{"formula": "InAlS2", "sg": "C2/c", "xc": "PBEsol", "mean bond length between the S site and its 2 nearest neighbours [Å]": 2.270}
{"formula": "C7H4BrNS", "sg": "P21", "xc": "HSE06+D3", "mean bond length between the S site and its 2 nearest neighbours [Å]": 1.639}